First-principles data

| crystal | symmetry | functional | density of states within about 0.4 eV of the Fermi level [states/eV per atom] |
|---|---|---|---|
| Hf3NiO | Cmcm | HSE06 | 0.462 |